First-principles data

a single interstitial Sn atom in a-Ta₃₆Si₁₄N₅₀ (atom relaxed after insertion at the largest voids, unweighted mean over sites) was studied in PBEsol on r²SCAN geometries (remark: the same calculation in r2SCAN missed its lab check; a learned potential made the glass; other atoms move most in some hops; the glass settled further at some sites; an estimate, as the glass settled further at some sites; single hops understate the barrier to diffusion), where its solution energy at the easiest hop's saddle (against bulk Sn) equals 3.68 eV. a single interstitial Zr atom in a-TiN (atom relaxed after insertion at the largest voids, unweighted mean over sites) was studied in RPBE on r²SCAN geometries (remark: the same calculation in r2SCAN missed its lab check; a learned potential made the glass; an estimate, as the glass settled further at some sites; single hops understate the barrier to diffusion), where its solution energy at the easiest hop's saddle (against bulk Zr) equals 0.74 eV. Within PBEsol on r²SCAN geometries, a single interstitial Pd atom in a-W₃₆Si₁₄N₅₀ (atom relaxed after insertion at the largest voids, unweighted mean over sites) (remark: the same calculation in r2SCAN missed its lab check; a learned potential made the glass; an estimate, as the glass settled further at some sites; single hops understate the barrier to diffusion) is found to have a solution energy at the easiest hop's saddle (against bulk Pd) of 1.31 eV. Within RPBE on r²SCAN geometries, an extra Re atom in amorphous TaN (relaxed from the largest voids, mean over sites) (remark: the same calculation in r2SCAN missed its lab check; a learned potential made the glass; the glass settled further at some sites; an estimate, as the glass settled further at some sites; single hops understate the barrier to diffusion) is found to have a solution energy at the easiest hop's saddle (against bulk Re) of 3.43 eV. Within RPBE on r²SCAN geometries, an extra Ga atom in amorphous Ni55W45 (relaxed from the largest voids, mean over sites) (remark: not checked against measurements; a learned potential made the glass; other atoms move most in some hops) is found to have a solution energy at the easiest hop's saddle (against bulk Ga) of 1.80 eV. a single interstitial V atom in a-Ta₅₀C₂₅N₂₅ (atom relaxed after insertion at the largest voids, unweighted mean over sites) was studied in PBEsol on r²SCAN geometries (remark: the same calculation in r2SCAN missed its lab check; a learned potential made the glass; an estimate, as the glass settled further at some sites; the glass settled further at some sites; single hops understate the barrier to diffusion), where its solution energy at the easiest hop's saddle (against bulk V) equals 1.35 eV. a single interstitial Ga atom in a-Ti₃₇Al₂₇C₃₆ (atom relaxed after insertion at the largest voids, unweighted mean over sites) was studied in RPBE on r²SCAN geometries (remark: the same calculation in r2SCAN missed its lab check; a learned potential made the glass; an estimate, as the glass settled further at some sites; some hops don't start from their lowest state; single hops understate the barrier to diffusion), where its solution energy at the easiest hop's saddle (against bulk Ga) equals 1.42 eV. a single interstitial Sn atom in a-Ir₄₅Ta₅₅ (atom relaxed after insertion at the largest voids, unweighted mean over sites) was studied in RPBE on r²SCAN geometries (remark: not checked against measurements; a learned potential made the glass; other atoms move most in some hops), where its solution energy at the easiest hop's saddle (against bulk Sn) equals 2.40 eV. a single interstitial Hf atom in a-W₃₉Si₂₃N₃₈ (atom relaxed after insertion at the largest voids, unweighted mean over sites) was studied in PBEsol on r²SCAN geometries (remark: the same calculation in r2SCAN missed its lab check; a learned potential made the glass; the glass settled further at some sites; other atoms move most in some hops; some hops don't start from their lowest state; an estimate, as the glass settled further at some sites; single hops understate the barrier to diffusion), where its solution energy at the easiest hop's saddle (against bulk Hf) equals -0.21 eV. a single interstitial Be atom in a-MoN (atom relaxed after insertion at the largest voids, unweighted mean over sites) was studied in r²SCAN (remark: this method missed its lab check; a learned potential made the glass; an estimate, as the glass settled further at some sites; single hops understate the barrier to diffusion), where its solution energy at the easiest hop's saddle (against bulk Be) equals 0.11 eV. a single interstitial Ga atom in a-TaB₂ (atom relaxed after insertion at the largest voids, unweighted mean over sites) was studied in RPBE on r²SCAN geometries (remark: the same calculation in r2SCAN missed its lab check; a learned potential made the glass; an estimate, as the glass settled further at some sites; other atoms move most in some hops; single hops understate the barrier to diffusion), where its solution energy at the easiest hop's saddle (against bulk Ga) equals 3.73 eV. a single interstitial In atom in a-Ni₅₅W₄₅ (atom relaxed after insertion at the largest voids, unweighted mean over sites) was studied in RPBE on r²SCAN geometries (remark: not checked against measurements; a learned potential made the glass; other atoms move most in some hops; some hops end in hardly any well), where its solution energy at the easiest hop's saddle (against bulk In) equals 2.93 eV.